At the PET-MAD (a learned potential) level, Si hopping along Si²⁺-O-Si⁴⁺ at a Si(110)/SiO2 interface, model A (across 27: Si-O-Si 149°) at -0.1% strain shows an E_form vs. the atom in crystalline Si of 2.98 eV and an energy after the jump minus energy before of 0.268 eV.